* cubic nickel monoaluminide (NiAl) (space group Pm-3m), vacancy-assisted vanadium migration, substitutional on the Ni site, paired with V_Ni: r2SCAN transition-state vanadium magnetic moment 2.01 μ_B, V$_{rel}$ (saddle point) 9.8 Å3, shortest V-Al interatomic distance at the saddle point 2.55 Å, shortest V-Ni interatomic distance at the saddle point 2.82 Å
* hexagonal Ti$_2$AlC (space group P6$_3$/mmc), diffusion of interstitial vanadium: r2SCAN magnetic moment of V in the lowest-energy state 2.06 μ_B, relaxation volume in the lowest-energy state 11.7 Å3, minimum V-Al distance in the ground state 2.39 Å, minimum V-Ti distance in the ground state 2.61 Å